## zinc blende GaN with Be on 16.7% of the cation sites and Ti on 16.7% of the cation sites, stress-free, one quasi-random Ga32Be8Ti8N48 cell
r²SCAN+rVV10 results
effective CN of N: 3.9
mean bond distance of N to its bonded neighbours: 1.912 Å

## rock salt AlN with Be on 25% of the cation sites and Ti on 25% of the cation sites, stress-free, one quasi-random Al24Be12Ti12N48 cell
r²SCAN+rVV10 results
effective CN of N: 4.8
mean bond distance of N to its bonded neighbours: 1.957 Å

## rock salt Al0.75Sc0.25N with Si on 2.08% of the cation sites and C on 2.08% of the anion sites, stress-free, one quasi-random Al35Sc12SiCN47 cell
r²SCAN+rVV10 results
effective CN of N: 5.8
mean bond distance of N to its bonded neighbours: 2.073 Å
effective CN of C: 5.6
mean bond distance of C to its bonded neighbours: 2.066 Å

## indium and lanthanum co-doped AlN, hexagonal BN-like polymorph with planarity enforced, 8.33% and 8.33% of cation sites respectively, stress-free, one quasi-random Al40In4La4N48 cell
r²SCAN+rVV10 results
effective CN of N: 3.8
mean bond distance of N to its bonded neighbours: 1.958 Å

## zinc blende AlN with In on 16.7% of the cation sites and Gd on 16.7% of the cation sites, stress-free, one quasi-random Al32In8Gd8N48 cell
r²SCAN+rVV10 results
effective CN of N: 3.5
mean bond distance of N to its bonded neighbours: 1.957 Å

## zinc and zirconium co-doped AlN, hexagonal BN-like polymorph with planarity enforced, 8.33% and 8.33% of cation sites respectively, clamped to the wurtzite phase's (0001) plane at +1% biaxial strain, one quasi-random Al40Zn4Zr4N48 cell
r²SCAN+rVV10 results
effective CN of N: 3.6
mean bond distance of N to its bonded neighbours: 1.873 Å